Computed values

DFT-HSE06 gives the (V_O + V_Zn) complex in monoclinic IGZO [P2/m] (with its cations ordered, in its lowest form at each charge) (remark: the supercell may bias an open shell's anisotropy; a charge isn't stable at this strain; not checked against measurements) a thermodynamic transition level ε(+2/+1) relative to the valence band maximum at a hydrostatic volumetric strain of -1.5% of 0.874 eV, a thermodynamic transition level ε(+2/+1) relative to the valence band maximum at a hydrostatic volumetric strain of +1.5% of 0.941 eV, a (+2/+1) charge transition level above the VBM at -2% biaxial strain in the (001) plane of 1.046 eV, a (+2/+1) charge transition level above the VBM at +2% biaxial strain in the (001) plane of 0.827 eV, a defect level E(+2/+1) − Ev, uniaxially stressed along [100] to -1% strain of 0.898 eV and a defect level E(+2/+1) − Ev, uniaxially stressed along [100] to +1% strain of 0.917 eV.

DFT-HSE06 gives O_C in 4H-silicon carbide (in its lowest form at each charge) (remark: its two charges lie on unlike sites or axes; not checked against measurements) a thermodynamic transition level ε(+1/0) relative to the valence band maximum at a hydrostatic volumetric strain of -1.5% of 2.348 eV, a thermodynamic transition level ε(+1/0) relative to the valence band maximum at a hydrostatic volumetric strain of +1.5% of 2.294 eV, a (+1/0) charge transition level above the VBM at +2% biaxial strain in the (001) plane of 2.297 eV, a CTL (+1/0) from the valence band edge at -1% strain, [100] uniaxial loading, most favourable orientation of 2.165 eV and a CTL (+1/0) from the valence band edge at +1% strain, [100] uniaxial loading, most favourable orientation of 2.272 eV.

DFT-HSE06 predicts that Os on Al's site in wurtzite AlN [P63mc] (in its lowest form at each charge) (remark: not checked against measurements) has a thermodynamic transition level ε(0/-1) relative to the valence band maximum at a hydrostatic volumetric strain of -1.5% of 3.873 eV, a thermodynamic transition level ε(0/-1) relative to the valence band maximum at a hydrostatic volumetric strain of +1.5% of 3.808 eV, a (0/-1) charge transition level above the VBM at -2% biaxial strain in the (001) plane of 4.113 eV, a (0/-1) charge transition level above the VBM at +2% biaxial strain in the (001) plane of 3.525 eV, a CTL (0/-1) from the valence band edge at -1% strain, [100] uniaxial loading, most favourable orientation of 3.933 eV and a CTL (0/-1) from the valence band edge at +1% strain, [100] uniaxial loading, most favourable orientation of 3.804 eV.

DFT-HSE06 gives the (P_Si + P_Si) complex in beta-silicon nitride (in its lowest form at each charge) (remark: the pair may not be bound; not checked against measurements) a thermodynamic transition level ε(+2/0) relative to the valence band maximum at a hydrostatic volumetric strain of -1.5% of 2.943 eV, a thermodynamic transition level ε(+2/0) relative to the valence band maximum at a hydrostatic volumetric strain of +1.5% of 2.842 eV, a (+2/0) charge transition level above the VBM at -2% biaxial strain in the (001) plane of 3.068 eV, a (+2/0) charge transition level above the VBM at +2% biaxial strain in the (001) plane of 2.677 eV, a CTL (+2/0) from the valence band edge at -1% strain, [100] uniaxial loading, most favourable orientation of 2.904 eV and a CTL (+2/0) from the valence band edge at +1% strain, [100] uniaxial loading, most favourable orientation of 2.860 eV.

DFT-HSE06 predicts that Si_Hf in monoclinic hafnium oxide [P21/c] (in its lowest form at each charge) (remark: the supercell may bias an open shell's anisotropy; not checked against measurements) has a thermodynamic transition level ε(+1/0) relative to the valence band maximum at a hydrostatic volumetric strain of -1.5% of 0.773 eV, a thermodynamic transition level ε(+1/0) relative to the valence band maximum at a hydrostatic volumetric strain of +1.5% of 0.642 eV, a (+1/0) charge transition level above the VBM at +2% biaxial strain in the (001) plane of 0.523 eV, a defect level E(+1/0) − Ev, uniaxially stressed along [100] to -1% strain of 0.807 eV and a defect level E(+1/0) − Ev, uniaxially stressed along [100] to +1% strain of 0.577 eV.

DFT-HSE06 gives Ru_Ga in wurtzite gallium nitride (in its lowest form at each charge) (remark: the spin is unsure; not checked against measurements) a thermodynamic transition level ε(0/-1) relative to the valence band maximum at a hydrostatic volumetric strain of -1.5% of 3.077 eV, a thermodynamic transition level ε(0/-1) relative to the valence band maximum at a hydrostatic volumetric strain of +1.5% of 2.934 eV, a (0/-1) charge transition level above the VBM at -2% biaxial strain in the (001) plane of 2.942 eV, a (0/-1) charge transition level above the VBM at +2% biaxial strain in the (001) plane of 2.883 eV, a CTL (0/-1) from the valence band edge at -1% strain, [100] uniaxial loading, most favourable orientation of 2.984 eV and a CTL (0/-1) from the valence band edge at +1% strain, [100] uniaxial loading, most favourable orientation of 3.008 eV.

DFT-HSE06 predicts that the (V_Ge + H_i) complex in rutile germanium dioxide [P42/mnm] (in its lowest form at each charge) (remark: the supercell may bias an open shell's anisotropy; not checked against measurements) has a thermodynamic transition level ε(-2/-3) relative to the valence band maximum at a hydrostatic volumetric strain of -1.5% of 1.775 eV, a thermodynamic transition level ε(-2/-3) relative to the valence band maximum at a hydrostatic volumetric strain of +1.5% of 1.706 eV, a (-2/-3) charge transition level above the VBM at -2% biaxial strain in the (001) plane of 1.806 eV, a (-2/-3) charge transition level above the VBM at +2% biaxial strain in the (001) plane of 1.680 eV, a CTL (-2/-3) from the valence band edge at -1% strain, [100] uniaxial loading, most favourable orientation of 1.763 eV and a CTL (-2/-3) from the valence band edge at +1% strain, [100] uniaxial loading, most favourable orientation of 1.745 eV.

DFT-HSE06 predicts that Ir_Zr in monoclinic zirconia (in its lowest form at each charge) (remark: the spin is unsure; the supercell may bias an open shell's anisotropy; not checked against measurements) has a thermodynamic transition level ε(+1/0) relative to the valence band maximum at a hydrostatic volumetric strain of -1.5% of 1.728 eV, a thermodynamic transition level ε(+1/0) relative to the valence band maximum at a hydrostatic volumetric strain of +1.5% of 1.760 eV, a (+1/0) charge transition level above the VBM at -2% biaxial strain in the (001) plane of 1.894 eV, a (+1/0) charge transition level above the VBM at +2% biaxial strain in the (001) plane of 1.671 eV, a defect level E(+1/0) − Ev, uniaxially stressed along [100] to -1% strain of 1.777 eV and a defect level E(+1/0) − Ev, uniaxially stressed along [100] to +1% strain of 1.696 eV.

DFT-HSE06 gives Pd on Si's site in diamond cubic Si [Fd-3m] (in its lowest form at each charge) (remark: the spin is unsure) a thermodynamic transition level ε(0/-1) relative to the valence band maximum at a hydrostatic volumetric strain of -1.5% of 0.902 eV, a thermodynamic transition level ε(0/-1) relative to the valence band maximum at a hydrostatic volumetric strain of +1.5% of 0.901 eV, a thermodynamic transition level 0/-1 above the valence band edge for +2% biaxial strain on (001), in the most stable defect orientation of 0.661 eV, a CTL (0/-1) from the valence band edge at -1% strain, [110] uniaxial loading, most favourable orientation of 0.841 eV and a CTL (0/-1) from the valence band edge at +1% strain, [110] uniaxial loading, most favourable orientation of 0.849 eV.

DFT-HSE06 predicts that N on O's site in MgO [Fm-3m] (in its lowest form at each charge) (remark: the supercell may bias an open shell's anisotropy; not checked against measurements) has a thermodynamic transition level ε(+1/0) relative to the valence band maximum at a hydrostatic volumetric strain of -1.5% of 1.053 eV, a thermodynamic transition level ε(+1/0) relative to the valence band maximum at a hydrostatic volumetric strain of +1.5% of 1.094 eV, a thermodynamic transition level +1/0 above the valence band edge for -2% biaxial strain on (001), in the most stable defect orientation of 0.998 eV, a thermodynamic transition level +1/0 above the valence band edge for +2% biaxial strain on (001), in the most stable defect orientation of 1.100 eV, a CTL (+1/0) from the valence band edge at -1% strain, [110] uniaxial loading, most favourable orientation of 1.037 eV and a CTL (+1/0) from the valence band edge at +1% strain, [110] uniaxial loading, most favourable orientation of 1.035 eV.

DFT-HSE06 predicts that Mn_Hf in zircon-type hafnium silicate (in its lowest form at each charge) (remark: the supercell may bias an open shell's anisotropy; not checked against measurements) has a thermodynamic transition level ε(-1/-2) relative to the valence band maximum at a hydrostatic volumetric strain of -1.5% of 3.134 eV, a thermodynamic transition level ε(-1/-2) relative to the valence band maximum at a hydrostatic volumetric strain of +1.5% of 2.716 eV, a (-1/-2) charge transition level above the VBM at -2% biaxial strain in the (001) plane of 3.439 eV, a (-1/-2) charge transition level above the VBM at +2% biaxial strain in the (001) plane of 2.437 eV, a CTL (-1/-2) from the valence band edge at -1% strain, [100] uniaxial loading, most favourable orientation of 3.061 eV and a CTL (-1/-2) from the valence band edge at +1% strain, [100] uniaxial loading, most favourable orientation of 2.829 eV.

DFT-HSE06 gives N on C's site next to interstitial C in C [Fd-3m] (in its lowest form at each charge) a thermodynamic transition level ε(+1/0) relative to the valence band maximum at a hydrostatic volumetric strain of -1.5% of 0.709 eV, a thermodynamic transition level ε(+1/0) relative to the valence band maximum at a hydrostatic volumetric strain of +1.5% of 0.704 eV, a thermodynamic transition level +1/0 above the valence band edge for -2% biaxial strain on (001), in the most stable defect orientation of 0.483 eV, a thermodynamic transition level +1/0 above the valence band edge for +2% biaxial strain on (001), in the most stable defect orientation of 0.588 eV, a CTL (+1/0) from the valence band edge at -1% strain, [110] uniaxial loading, most favourable orientation of 0.639 eV and a CTL (+1/0) from the valence band edge at +1% strain, [110] uniaxial loading, most favourable orientation of 0.674 eV.

DFT-HSE06 gives Ag_Sn in rutile tin dioxide [P42/mnm] (in its lowest form at each charge) (remark: the supercell may bias an open shell's anisotropy; not checked against measurements) a thermodynamic transition level ε(0/-1) relative to the valence band maximum at a hydrostatic volumetric strain of -1.5% of 1.545 eV, a thermodynamic transition level ε(0/-1) relative to the valence band maximum at a hydrostatic volumetric strain of +1.5% of 1.360 eV, a (0/-1) charge transition level above the VBM at -2% biaxial strain in the (001) plane of 1.693 eV, a (0/-1) charge transition level above the VBM at +2% biaxial strain in the (001) plane of 1.404 eV, a defect level E(0/-1) − Ev, uniaxially stressed along [100] to -1% strain of 1.473 eV and a defect level E(0/-1) − Ev, uniaxially stressed along [100] to +1% strain of 1.430 eV.

DFT-HSE06 predicts that W_i in zinc-blende gallium arsenide (in its lowest form at each charge) has a thermodynamic transition level ε(+1/0) relative to the valence band maximum at a hydrostatic volumetric strain of -1.5% of 0.924 eV, a thermodynamic transition level ε(+1/0) relative to the valence band maximum at a hydrostatic volumetric strain of +1.5% of 0.951 eV, a thermodynamic transition level +1/0 above the valence band edge for -2% biaxial strain on (001), in the most stable defect orientation of 0.856 eV, a thermodynamic transition level +1/0 above the valence band edge for +2% biaxial strain on (001), in the most stable defect orientation of 0.835 eV, a CTL (+1/0) from the valence band edge at -1% strain, [110] uniaxial loading, most favourable orientation of 0.881 eV and a CTL (+1/0) from the valence band edge at +1% strain, [110] uniaxial loading, most favourable orientation of 0.919 eV.

DFT-HSE06 predicts that Zn_Al in alpha-alumina [R-3c] (in its lowest form at each charge) (remark: the supercell may bias an open shell's anisotropy; not checked against measurements) has a thermodynamic transition level ε(+1/0) relative to the valence band maximum at a hydrostatic volumetric strain of -1.5% of 0.564 eV, a (+1/0) charge transition level above the VBM at -2% biaxial strain in the (001) plane of 0.521 eV and a CTL (+1/0) from the valence band edge at -1% strain, [100] uniaxial loading, most favourable orientation of 0.535 eV.

DFT-HSE06 gives V_O in wurtzite beryllium oxide (in its lowest form at each charge) (remark: not checked against measurements) a thermodynamic transition level ε(+2/+1) relative to the valence band maximum at a hydrostatic volumetric strain of -1.5% of 3.877 eV, a thermodynamic transition level ε(+2/+1) relative to the valence band maximum at a hydrostatic volumetric strain of +1.5% of 4.042 eV, a (+2/+1) charge transition level above the VBM at -2% biaxial strain in the (001) plane of 3.710 eV, a (+2/+1) charge transition level above the VBM at +2% biaxial strain in the (001) plane of 4.101 eV, a defect level E(+2/+1) − Ev, uniaxially stressed along [100] to -1% strain of 3.920 eV and a defect level E(+2/+1) − Ev, uniaxially stressed along [100] to +1% strain of 3.986 eV.